Simulation summary

With GFN1-xTB (tight binding), we obtain for wurtzite InN ((0001) in-plane biaxial strain of +0.75%) an energy difference ΔE with respect to the unstrained lattice of 0.809 meV per atom and an avg. in-plane stress (+ = tension) of 0.965 GPa. With optB88-vdW, we obtain for simple cubic Si ((001) in-plane biaxial strain of +0.75%) (remark: doubtful: the k-mesh, or the interpolation on it, may be too coarse) an energy difference ΔE with respect to the unstrained lattice of 1.521 meV per atom and an avg. in-plane stress (+ = tension) of 1.633 GPa. With PET-OMat-S (machine-learned potential), we obtain for SrLaCu2Ge12 [I4/mmm] (+0.5% biaxial strain in the (100) plane) an energy difference ΔE with respect to the unstrained lattice of 0.089 meV per atom and an avg. in-plane stress (+ = tension) of 0.155 GPa. With MACE-MPA-0 (machine-learned potential), we obtain for an atomically thin sheet of HfS<sub>6</sub>TaZr (+2.4% equibiaxial in-plane strain) an energy difference ΔE with respect to the unstrained lattice of 12.47 meV per atom and an avg. in-plane σ<sub>2D</sub> (tension > 0) of 2.104 N/m. With DFT (PBEsol), we obtain for scheelite-type GeHfO<sub>4</sub> ((110) in-plane biaxial strain of +2.4%) (remark: doubtful: two programs disagree under PBEsol) an energy difference ΔE with respect to the unstrained lattice of 12.39 meV per atom. Calculations on SiO2 [P6222] (+2.4% uniaxial strain along [0001]) with non-SCC DFTB (tight binding) yield an energy difference ΔE with respect to the unstrained lattice of 2.329 meV per atom and a uniaxial normal stress (compression negative) of 2.464 GPa. With r2SCAN meta-GGA, we obtain for BO<sub>2</sub>SeY [Cmc2<sub>1</sub>] (uniaxially strained by +2.4% along [010], zero transverse strain) an energy difference ΔE with respect to the unstrained lattice of 2.138 meV per atom and a uniaxial normal stress (compression negative) of 1.698 GPa. Calculations on In4AlP4Sb [R3m] (+0.5% uniaxial strain along [0001]) with MACE-MPA-0 (machine-learned potential) yield an energy difference ΔE with respect to the unstrained lattice of 0.186 meV per atom and a uniaxial normal stress (compression negative) of 0.441 GPa. With N12, we obtain for NO<sub>3</sub>Sr<sub>2</sub>Ta [Immm] ((001) in-plane biaxial strain of +3%) an energy difference ΔE with respect to the unstrained lattice of 22.65 meV per atom and an avg. in-plane stress (+ = tension) of 8.145 GPa. With MACE-MPA-0 (machine-learned potential), we obtain for La2NiO4 [I4/mmm] (+1% biaxial strain in the (001) plane) an energy difference ΔE with respect to the unstrained lattice of 1.831 meV per atom and an avg. in-plane stress (+ = tension) of 2.132 GPa. With MACE-MPA-0 (machine-learned potential), we obtain for HfCo2NiSi5 [P3m1] (+1.6% uniaxial strain along [0001]) an energy difference ΔE with respect to the unstrained lattice of 1.899 meV per atom and a uniaxial normal stress (compression negative) of 2.625 GPa. Calculations on Zr2PdSi2 [Immm] (+3% uniaxial strain along [010], other dimensions held) with PET-MAD-S 1.6 (machine-learned potential) yield an energy difference ΔE with respect to the unstrained lattice of 9.858 meV per atom and a uniaxial normal stress (compression negative) of 6.093 GPa. Calculations on Pt<sub>3</sub>V<sub>2</sub> [Immm] (+3% (100) biaxial strain, out-of-plane dimension fixed) with MEAM (force field) yield an energy difference ΔE with respect to the unstrained lattice of 44.19 meV per atom and an avg. in-plane stress (+ = tension) of 14.89 GPa. Calculations on cyclohexasulfur (S) ((11-20) in-plane biaxial strain of -2.25%) with PET-MAD-S 1.6+D3(BJ) (machine-learned potential) yield an energy difference ΔE with respect to the unstrained lattice of 1.569 meV per atom and an avg. in-plane stress (+ = tension) of -0.529 GPa. Calculations on LuMn<sub>2</sub>Sn<sub>2</sub> [I4/mmm] ((100) in-plane biaxial strain of -3%) with MACE-MPA-0 (machine-learned potential) (remark: not the ground state) yield an energy difference ΔE with respect to the unstrained lattice of 8.368 meV per atom and an avg. in-plane stress (+ = tension) of -2.243 GPa. With MACE-MPA-0 (machine-learned potential), we obtain for CoCu<sub>3</sub>Ni [Cm] (+3.6% [001]/[010] shear strain) an energy difference ΔE with respect to the unstrained lattice of 4.428 meV per atom and a shear stress of 3.384 GPa.